## ordered Ba0.125Sr0.5Ca0.375 (P4/nmm)
r²SCAN results
formation energy from the elements: 0.01 eV/atom

## Ce(NH3)3Cl3 (P-1)
r2SCAN+rVV10 results
net magnetization: 0.06 μB per atom

## Rb2CuScBr6 (Fm-3m)
r2SCAN+rVV10 results
distance between the nearest copper and bromine atoms: 2.63 Å
distance between the nearest scandium and bromine atoms: 2.64 Å
distance between the nearest rubidium and bromine atoms: 3.73 Å

## Au4SnSb (P1), 121Sb Mössbauer effect
r²SCAN results
isomeric shift of Sb referred to InSb: -1.97 mm/s
nuclear quadrupole coupling constant of antimony: 3.45 mm/s
antimony electric field gradient (Vzz): -7.86 ×10²¹ V/m²
ηQ(Sb): 0.10

## Y6Al2ON (Fm-3m)
r²SCAN results
unscreened free-electron (Drude) plasma energy: 3.42 eV
position of the lowest plasmon resonance: 0.76 eV
width of the transparency window above the plasmon: 0.06 eV
localized surface plasmon resonance quality factor −ε1/ε2 at 633 nm: 0.01
solar absorptance of an opaque sample: 48 %
visible transmittance T_vis at a film thickness of 10 nm: 21 %

## Y2Hf5Ir3 (Cmc2_1)
r²SCAN results
distance between the nearest hafnium and iridium atoms: 2.65 Å
distance between the nearest yttrium and iridium atoms: 2.80 Å
distance between the nearest yttrium and hafnium atoms: 3.16 Å

## CeCu2NpO2Se2 (P4mm)
r²SCAN results
net magnetization: 0.38 μB per atom

## Ta2CrRu5B2 (P4/mbm)
r²SCAN results
worst-axis ρ0λ: 47.7 ×10⁻¹⁶ Ω m²
transport spin polarisation: -6 %

## Sr3Ce2ZrAs6 (C2/m)
r2SCAN+rVV10 results
formation energy from the elements: -1.47 eV/atom

## Zr2ZnGa (P2_1/m)
r²SCAN results
400–700 nm absorption cross section per volume of a sphere in water in the small-particle limit: 16 μm²/μm³
700–1350 nm absorption cross section per volume of a sphere in water in the small-particle limit: 7.9 μm²/μm³

## Ra2CrTaO6 (Fm-3m)
r2SCAN+U results
ΔE_hull: 28 meV/atom
mass density: 9.51 g/cm^3
formation energy E_f calculated with spin–orbit coupling (SOC): -3.048 eV/atom

## Sr2PdPt4In3 (P-4m2)
r²SCAN results
stiffness coefficient c11: 113 GPa
stiffness coefficient c12: 74.8 GPa
stiffness coefficient c13: 89.6 GPa
stiffness coefficient c33: 145 GPa
stiffness coefficient c44: 24.9 GPa
stiffness coefficient c66: 34.2 GPa

## C14H32Cl8Fe2N4O6 (P-1)
r2SCAN+rVV10 results
distance between the nearest hydrogen and oxygen atoms: 0.97 Å
distance between the nearest nitrogen and hydrogen atoms: 1.03 Å
distance between the nearest hydrogen and carbon atoms: 1.09 Å
distance between the nearest carbon and oxygen atoms: 1.25 Å
distance between the nearest iron and oxygen atoms: 2.12 Å
distance between the nearest iron and chlorine atoms: 2.29 Å

## La4CTe2S (P2/m)
r2SCAN+rVV10 results
stiffness coefficient c11: 120 GPa
stiffness coefficient c12: 38.0 GPa
stiffness coefficient c13: 56.2 GPa
stiffness coefficient c22: 122 GPa
stiffness coefficient c23: 54.9 GPa
stiffness coefficient c33: 119 GPa

## Sr2BiRuO6 (P21/c), 99Ru Mössbauer spectrum
r²SCAN results
isomeric shift of ruthenium referred to Ru metal: -0.01 mm/s
nuclear quadrupole coupling constant of ruthenium: 0.06 mm/s
ruthenium electric field gradient (Vzz): 0.71 ×10²¹ V/m²
ηQ(Ru): 0.68

## ordered RhSb0.25As0.75 (Pm)
r²SCAN results
400–700 nm absorption cross section per volume of a sphere in water in the small-particle limit: 12 μm²/μm³
700–1350 nm absorption cross section per volume of a sphere in water in the small-particle limit: 4.9 μm²/μm³